DFT results

Al12Mo (Im-3, No. 204), -3% strain along the [111] axis, no transverse cell relaxation by GGA-PBEsol -> mean distance to the nearest neighbour 2.692 Å, shortest distance from Al to its first shell of neighbours 2.677 Å, longest distance from Al to its first shell of neighbours 2.900 Å
fluorite-type O2Sn (Fm-3m, No. 225), lattice fixed to that of ZrO2 by GGA-PBEsol -> mean distance to the nearest neighbour 2.188 Å, mean distance from the Sn site to its 8 nearest neighbours 2.188 Å
ordered SrHf0.5Ti0.5O3 (I4/m, No. 87), -1.5% (001) biaxial strain, out-of-plane dimension fixed by GGA-PBEsol -> mean distance to the nearest neighbour 2.075 Å, shortest distance from Ti to its first shell of neighbours 1.934 Å, longest distance from Ti to its first shell of neighbours 1.967 Å
C3Ge2 (R3m, No. 160), lattice fixed to that of Si2C3 by rVV10 -> mean distance to the nearest neighbour 1.770 Å, mean distance from the Ge site to its first shell of neighbours 1.960 Å
Zn2HfGeO6 (R-3), on the lattice of Zn2HfSnO6 by GGA-PBE -> mean distance to the nearest neighbour 2.008 Å, mean distance from the Ge site to its 6 nearest neighbours 1.981 Å
ordered In0.4Ga0.2Al0.4P (R3m, No. 160), +1% (10-10) biaxial strain, out-of-plane dimension fixed by GGA-PBEsol -> mean distance to the nearest neighbour 2.409 Å, shortest distance from P to its first shell of neighbours 2.366 Å, longest distance from P to its first shell of neighbours 2.566 Å
C2Fe3Ga2Nb3 (P-4m2, No. 115), lattice fixed to that of Cr3Fe3Ga2C2 by GGA-PBE -> mean distance to the nearest neighbour 2.038 Å, mean distance from the Nb site to its 2 nearest neighbours 1.948 Å
STeW (P-6m2, No. 187), lattice fixed to that of ReSTe by PBE+D3(BJ) -> mean distance to the nearest neighbour 2.564 Å, mean distance from the W site to its 6 nearest neighbours 2.564 Å
ordered Ge0.5Si0.5O2 (P2_1, No. 4), +1.6% strain along the [001] axis, no transverse cell relaxation by GGA-PBEsol (remark: doubtful) -> mean distance to the nearest neighbour 1.665 Å
HfZrSe4 (R-3m), +3% biaxial strain in the (0001) plane, other dimensions held by GGA-PBEsol -> mean distance to the nearest neighbour 2.657 Å, shortest distance from Hf to its first shell of neighbours 2.636 Å, longest distance from Hf to its first shell of neighbours 2.958 Å
AlC2MgNi6 (P4/mmm, No. 123), +3% (001) biaxial strain, out-of-plane dimension fixed by GGA-PBE -> mean distance to the nearest neighbour 2.079 Å, shortest distance from Al to its first shell of neighbours 2.616 Å, longest distance from Al to its first shell of neighbours 2.762 Å
SnMgO2, sheet, +3% uniaxial strain along a shortest lattice vector by GGA-PBE -> mean distance to the nearest neighbour 2.063 Å, height between the outermost atoms 1.459 Å, shortest distance from Sn to its first shell of neighbours 2.259 Å, longest distance from Sn to its first shell of neighbours 2.273 Å, transverse strain in the plane -2.051 %
chalcopyrite MgN2Si, +1.6% strain along the [001] axis, no transverse cell relaxation by GGA-PBE -> mean distance to the nearest neighbour 1.858 Å, shortest distance from N to its first shell of neighbours 1.771 Å, longest distance from N to its first shell of neighbours 1.771 Å
ordered Zr0.2Ti0.8N (Immm, No. 71), +2% (001) biaxial strain, out-of-plane dimension fixed by r2SCAN meta-GGA -> mean distance to the nearest neighbour 2.153 Å, shortest distance from N to its first shell of neighbours 2.133 Å, longest distance from N to its first shell of neighbours 2.243 Å
Mn3FeNi4 (P4/mmm), +2% biaxial strain in the (001) plane, other dimensions held by GGA-PBEsol -> mean distance to the nearest neighbour 2.510 Å, shortest distance from Ni to its first shell of neighbours 2.497 Å, longest distance from Ni to its first shell of neighbours 2.752 Å
ordered Mg0.5Zn0.5O (P3m1, No. 156), +2% (0001) biaxial strain, out-of-plane dimension fixed by DFT-LDA -> mean distance to the nearest neighbour 1.980 Å, shortest distance from Zn to its first shell of neighbours 1.980 Å, longest distance from Zn to its first shell of neighbours 1.993 Å
WMo3S6Se2 (Pm), +1% uniaxial strain along [010], other dimensions held by r2SCAN+D3(BJ) -> mean distance to the nearest neighbour 2.420 Å, shortest distance from Se to its first shell of neighbours 2.523 Å, longest distance from Se to its first shell of neighbours 2.531 Å
BiGeSbTe4 (R3m, No. 160), +2% (0001) biaxial strain, out-of-plane dimension fixed by rev-vdW-DF2 -> mean distance to the nearest neighbour 3.037 Å, shortest distance from Sb to its first shell of neighbours 3.056 Å, longest distance from Sb to its first shell of neighbours 3.194 Å
CdCu2S4Sn (I-42m, No. 121), lattice fixed to that of Cu2CdSnSe4 by GGA-PBEsol -> mean distance to the nearest neighbour 2.460 Å, mean distance from the S site to its 4 nearest neighbours 2.506 Å
Ti3Co3GeSi2 (P-62m), +1.6% biaxial strain in the (0001) plane, other dimensions held by GGA-PBE -> mean distance to the nearest neighbour 2.448 Å, shortest distance from Ge to its first shell of neighbours 2.433 Å, longest distance from Ge to its first shell of neighbours 2.701 Å
CdI2-type Br2Mg, +1% (0001) biaxial strain, out-of-plane dimension fixed by PBE+D3(BJ) -> mean distance to the nearest neighbour 2.681 Å, shortest distance from Br to its first shell of neighbours 2.681 Å, longest distance from Br to its first shell of neighbours 2.681 Å
CuCoSeTe, sheet by GGA-PBE -> mean distance to the nearest neighbour 2.440 Å, height between the outermost atoms 3.225 Å, lattice constant a 3.785 Å, lattice constant b 3.813 Å, mean distance from the Cu site to its 8 nearest neighbours 2.590 Å
ordered MnNi2In0.5Ga0.5 (R-3m, No. 166), -3.6% strain along the [1-100] axis, no transverse cell relaxation by GGA-PBEsol -> mean distance to the nearest neighbour 2.412 Å, shortest distance from Mn to its first shell of neighbours 2.395 Å, longest distance from Mn to its first shell of neighbours 2.919 Å
AuF4K (I4/mcm, No. 140) by GGA-PBE (remark: doubtful) -> mean distance to the nearest neighbour 2.088 Å
Pt5Pd2NiSi8 (Pm), +2.4% uniaxial strain along [010], other dimensions held by GGA-PBE -> mean distance to the nearest neighbour 2.425 Å, shortest distance from Pt to its first shell of neighbours 2.379 Å, longest distance from Pt to its first shell of neighbours 2.980 Å
CuCr2O3 (C2/m), on the lattice of CuNi2O3 by GGA-PBEsol -> mean distance to the nearest neighbour 1.986 Å, mean distance from the Cr site to its 6 nearest neighbours 2.035 Å
Ag2Al4PdZn (Amm2, No. 38), +1.6% (010) biaxial strain, out-of-plane dimension fixed by GGA-PBEsol -> mean distance to the nearest neighbour 2.662 Å, shortest distance from Ag to its first shell of neighbours 2.810 Å, longest distance from Ag to its first shell of neighbours 3.029 Å
Nb2PdPtSi2 (Pmn2_1, No. 31), +3% (001) biaxial strain, out-of-plane dimension fixed by GGA-PBEsol -> mean distance to the nearest neighbour 2.514 Å, shortest distance from Nb to its first shell of neighbours 2.684 Å, longest distance from Nb to its first shell of neighbours 3.530 Å
ordered In0.25Ga0.25Al0.5Sb (Cm, No. 8), +1% strain along the [001] axis, no transverse cell relaxation by GGA-PBEsol -> mean distance to the nearest neighbour 2.676 Å, shortest distance from In to its first shell of neighbours 2.788 Å, longest distance from In to its first shell of neighbours 2.817 Å
ordered Ga0.2Al0.8As (Cm, No. 8), lattice fixed to that of GaAl4P5 by GGA-PBEsol -> mean distance to the nearest neighbour 2.365 Å, mean distance from the As site to its 4 nearest neighbours 2.366 Å
SrAg2 (Fd-3m), on the lattice of NaAg2 by GGA-PBE -> mean distance to the nearest neighbour 2.998 Å, mean distance from the Sr site to its 16 nearest neighbours 3.361 Å
MnCu7Sb4 (Amm2), +2% uniaxial strain along [001], other dimensions held by GGA-PBE -> mean distance to the nearest neighbour 2.659 Å, shortest distance from Mn to its first shell of neighbours 2.619 Å, longest distance from Mn to its first shell of neighbours 2.879 Å